Computed values

## PbSnO<sub>3</sub> (I4/mcm), biaxially strained by +1.5% in the (001) plane
HSE06 hybrid DFT results
lattice constant a: 5.792 Å
lattice constant c: 8.158 Å
density: 9.074 g/cm³
mean distance to the nearest neighbour: 2.177 Å
shortest distance from Pb to its first shell of neighbours: 2.647 Å
longest distance from Pb to its first shell of neighbours: 2.896 Å
experiment: unstrained PbSnO3 (phase not stated): density = 8.1 g/cm³

## MgVO<sub>3</sub> (Cmcm), biaxially strained by +2.4% in the (100) plane, cell otherwise fixed
HSE06 hybrid DFT results
net moment: 0.20 μB/atom

## SnSi<sub>5</sub> (P-3m1)
DFT-LDA results
volume: 21.3 Å³/atom

## Hf2VS4Te2 (Cm)
r²SCAN+D3(BJ) results
volume: 25.0 Å³/atom